* Co2Ni2Cu, (10-10) film, about 8 Å thick (on the ordered crystal's own axes), with Pd for the outermost Ni: PBEsol work function 4.60 eV
* L12 trinickel silicide, point defect Cr_Si, site fraction 1/8: r2SCAN density of states within about 0.4 eV of the Fermi level 0.705 states/eV per atom, spin polarisation near the Fermi level 4.58 %, net spin moment of the cell 3.679 μB, largest spin moment on one atom 2.524 μB
* monoclinic BiAs3Se6 (P21/m), point defect Sb_Se (site 2 of 6), site fraction 1/24: LDA (remark: doubtful: it includes the strain energy of another functional's geometry) substitution energy 1.23 eV
* germanium selenide, two-dimensional (2D) nanosheet: HSE06 (remark: doubtful) ionization energy 6.13 eV
* tetragonal NbTiZrN3 (I4mm), (110) surface, slab thickness = 6.6 Å: WC work function 2.53 eV
* tetragonal SnCd3Se4 (I-42m), (100) surface, slab thickness = 9.4 Å: HSE06 ionization energy 5.62 eV
* rhombohedral chromium gallium carbide (R-3m), (11-20) surface, slab thickness = 8.5 Å: LDA density of states within about 0.2 eV of the Fermi level 1.036 states/eV per atom, spin polarisation near the Fermi level 18.74 %, largest spin moment on one atom 2.127 μB
* IrO2 (Pa-3), As substituting for O, 1 in 16: vdW-DF (remark: doubtful: it includes the strain energy of another functional's geometry) substitution energy 3.81 eV
* HgSrO2 (R-3m): r2SCAN+D3(BJ) hole mass (harmonic mean over directions) 1.261 m_e
* WCr (P4/nmm), (001) surface, 6.0 Å film: BLYP (remark: doubtful: it includes the strain energy of another functional's geometry) surface energy 3.02 J/m2
* monoclinic Pt2V2S3Se5 (Cm), point defect Cl_S (site 2 of 3), site fraction 1/6: HSE06+D3(BJ) (remark: doubtful: it includes the strain energy of another functional's geometry) substitution energy 0.09 eV
* Zr2WGe2 (P4/mbm), Nb substituting for Zr, 1 in 12: HSE06 (remark: doubtful: it includes the strain energy of another functional's geometry) substitution energy 1.01 eV
* tetragonal Pt2CoFe2Mn (P4mm), (110) surface, slab thickness = 5.6 Å: LDA work function 5.01 eV
* tetragonal PdPtCo2Si2 (P4mm): PBEsol density of states within about 0.4 eV of the Fermi level 0.865 states/eV per atom, shear modulus (Hill average) 72.14 GPa, Young's modulus (Hill average) 195.9 GPa, elastic constant C11 292.3 GPa, elastic constant C12 181.0 GPa, elastic constant C13 193.8 GPa
* trigonal TiHfGe (P31m): r2SCAN density of states within about 0.4 eV of the Fermi level 0.568 states/eV per atom
* trigonal MgBaNa2P2O8 (P-3), point defect S_O (5-fold site), site fraction 1/24: TM calculated widest gap near the Fermi level 4.465 eV, calculated gap between filled and empty levels 4.465 eV